[TPSS] CdSb2 [I4_122, #98]: calculated band gap = 0.0 eV
[MACE-MPA-0 (machine-learned potential)] Ge4Ni3Pt2 [P3m1, #156]: elastic modulus C44 = 45.51 GPa, ν (Hill average) = 0.356, longitudinal sound velocity vl (polycrystalline) = 4.388 km/s, polycrystalline transverse sound velocity = 2.073 km/s, Debye temperature (elastic) = 280.5 K
[GGA-PBEsol] OSb2Ti6 [C2/m, #12]: Debye temperature (elastic) = 344.6 K
[rVV10] SSeTl4 [C2/m, #12], -0.8% biaxial strain parallel to (010): mean atomic volume = 32 Å³ per atom
[r²SCAN] MoPt7 [P-6m2, #187]: mean atomic volume = 15 Å³ per atom
[r²SCAN] C3SiZr8 [R-3m, #166]: mean atomic volume = 19 Å³ per atom
[GGA-PBEsol] AlIr7 [I4/mmm, #139], in the Ni7Al lattice: calculated band gap = 0.0 eV
[EAM (force field)] FePt3Ni8 [P2/m], -1.5% biaxial strain in the (100) plane: energy relative to the unstrained structure = 4.060 meV atom⁻¹, avg. in-plane stress (+ = tension) = -3.862 GPa
[HSE] Hf3MnPd12 [P4/mmm], +4.5% shear strain between [001] and [110]: calculated band gap = 0.0 eV
[GGA-PBEsol] Ti4CoCu8Al3 [P4/mmm], -0.8% biaxial strain in the (001) plane: lattice strain Δd/d0 of the (001) planes = 1.207 %
[GGA-PBEsol] CaLaZn [I4mm, #107], -1.6% axial strain in the [100] direction: electronic DOS in a window of about ±0.2 eV centered on the Fermi energy = 0.801 states/eV per atom, mean Fermi speed = 2.978 10⁵ m/s, energy relative to the unstrained structure = 1.232 meV atom⁻¹, applied uniaxial stress (σ > 0 for tension) = -0.779 GPa
[HSE] F5SrY [Immm, #71]: mean atomic volume = 20 Å³ per atom
[MACE-MPA-0 (machine-learned potential)] Ba2PdTe [R-3m, #166]: min. optical phonon freq. at Γ (imag. as negative) = 62.35 1/cm
[GGA-PBEsol] ScV2 [P6/mmm, #191]: electronic DOS in a window of about ±0.2 eV centered on the Fermi energy = 1.048 states/eV per atom, mean Fermi speed = 2.672 10⁵ m/s, Voigt–Reuss–Hill shear modulus = 43.44 GPa, E_Hill = 116.9 GPa, elastic modulus C11 = 201.7 GPa, elastic modulus C12 = 107.9 GPa
[r²SCANh] AsFS3 [Pc, #7]: calculated direct band gap = 2.514 eV
[r²SCAN] Ca3O6Te [R-3, #148]: B0 = 117 GPa
[DFT-LDA] In3S4 [P-43m, #215] (remark: without LO-TO splitting): maximum zone-center phonon frequency (no LO-TO splitting) = 281 1/cm
[BEEF-vdW] Cs2SnCl4I2 [I4/mmm]: calculated direct band gap = 1.298 eV
[r²SCAN+D3(BJ)] Pd3Se5Te [R3, #146]: mass per unit volume = 7.571 g/cm³, average distance from each atom to its closest neighbor = 2.544 angstrom, unit-cell parameter a = 6.575 angstrom, c = 14.79 angstrom, average Pd-site bond length (6 nearest neighbors) = 2.555 angstrom
[r²SCAN] CoNiZnZr [F222, #22]: electronic DOS in a window of about ±0.2 eV centered on the Fermi energy = 0.582 states/eV per atom, mean Fermi speed = 3.492 10⁵ m/s
[AM05] C2N2VW3 [P3m1, #156]: calculated band gap = 0.0 eV
[r²SCAN] CaO5Sr4 [C2/m, #12]: average Ca-site bond length (6 nearest neighbors) = 2.485 angstrom
[PET-OMat-S (machine-learned potential)] Ga3Al3N4P2 [P3m1]: elastic modulus C44 = 66.37 GPa, ν (Hill average) = 0.262, Vickers hardness HV from an empirical formula = 10.77 GPa, longitudinal sound velocity vl (polycrystalline) = 7.354 km/s, polycrystalline transverse sound velocity = 4.178 km/s, Debye temperature (elastic) = 576.2 K
[SCAN] 3R-S2Ta [R3m, #160], +1% axial strain in the [1-100] direction: electronic DOS in a window of about ±0.2 eV centered on the Fermi energy = 0.759 states/eV per atom, mean Fermi speed = 2.657 10⁵ m/s